According to MACE-MPA-0+D3(BJ) (machine-learned potential), Cl on the Se site (ClSe) (site 2 of 5) in Ga7AlTe3Se5 (space group P3m1) (1 in every 15 substituted) has a substitution energy E_sub of 0.1 eV. According to PET-OMat-S (machine-learned potential), Cr on the Ga site (CrGa) in 3C-GaP (1 in every 27 substituted) has a substitution energy E_sub of 1.5 eV. According to hybrid DFT (HSE06), Al substituting for Sn in Pb4SnS4Se (space group C2) (1 in 5) (remark: doubtful: the cells may differ in a second way, such as a distortion that only some of them made, so their differences needn't come from the stated change) has a substitution energy E_sub of -0.8 eV. According to DFT (r2SCAN), Zn substituting for Cu in Pt3Cu2 (space group P-3m1) (1 in 14) has a substitution energy E_sub of -0.9 eV. According to DFT-PBEsol, Au on the Ag site (AuAg) (site 1 of 2) in BeAg2SiTe4 (space group I-4) (1 in every 16 substituted) has a substitution energy E_sub of 0.2 eV. According to SevenNet-0 (machine-learned potential), Cl on the P site (ClP) in LaRhP (space group I4_1md) (1 in every 10 substituted) has a substitution energy E_sub of 0.9 eV. At the DFT-PBEsol level, Sn on the As site (SnAs) in Rb5AgAs2 (space group R-3m) (1 in every 8 substituted) shows a substitution energy E_sub of 1.2 eV. At the DFT (r2SCAN) level, Mg on the Zn site (MgZn) in Ba4AgZn (space group P4/mmm) (1 in every 4 substituted) shows a substitution energy E_sub of 0.5 eV. At the vdW-DF3-opt2 level, Hg substituting for Zn in CaZnIn5 (space group P4/mmm) (1 in 4) (remark: doubtful: it includes the strain energy of another functional's geometry) shows a substitution energy E_sub of 0.2 eV. At the DFT (r2SCAN) level, P on the Se site (PSe) in La5CSe4 (space group I4) (1 in every 12 substituted) shows a substitution energy E_sub of 0.7 eV. According to r2SCAN+rVV10+SOC, Sn on the In site (SnIn) in Hf5NbIn2 (space group C2/m) (1 in every 8 substituted) (remark: doubtful: it includes the strain energy of another functional's geometry) has a substitution energy E_sub of -0.1 eV. At the DFT (r2SCAN) level, Re on the W site (ReW) (site 2 of 2) in TaW3Mo4 (space group Pmmm) (1 in every 12 substituted) shows a substitution energy E_sub of 0.0 eV.